CH₂CN on the (110) surface of tungsten by rev-vdW-DF2 => minimum adsorbate–surface C–W distance 2.15 Å, minimum adsorbate–surface N–W distance 2.02 Å, C–H bond length in the adsorbate 1.09 Å, C-C bond length of the adsorbed species 1.44 Å, C–N bond length in the adsorbate 1.37 Å